Computed values

Task: estimate the PET-OMat-S (machine-learned potential) result for Hf₃Ta₃Si₄ (Amm2).
Answer: ΔE_f -0.75 eV/atom

Q: What does DFT (r2SCAN) give for Fe₁₃Ge₃ (Pm-3m) (uniaxially strained by -1.5% along [111])?
A: The net magnetic moment μ is 1.92 μB per atom.